First-principles data

Within GW (G0W0@LDA), NaCl-type KI is found to have a calculated smallest direct gap of 6.051 eV. In experiments on it, the band gap is 6.0 eV (rocksalt). Ca3AsPO8 (No. 160) (uniaxial strain ∥ [11-20]: +3%) was studied in HSE06@PBE, where its calculated smallest direct gap equals 6.328 eV. Within LDA, BaPbHf2O6 (No. 38) is found to have a calculated smallest direct gap of 3.915 eV. SnSiC2 (No. 156) (-3% strain along [0001], no Poisson relaxation) was studied in HSE06@PBE, where its calculated smallest direct gap equals 3.034 eV.